DFT results

Compound & Symmetry & Method & Remark & Theoretical band gap [eV] \\
\hline
CaSiF6 & R-3, rhombohedral & GW (G0W0 from r²SCAN) & - & 13.11 \\
CuMn2Sr2Sb4 & P4mm, tetragonal & r2SCAN & - & 0.00 \\
Co2Fe3Y & P6/mmm, hexagonal & PBE & - & 0.00 \\
AgNdCl4 & I4_1/a, tetragonal & HSE06 & 4f levels left out & 4.72 \\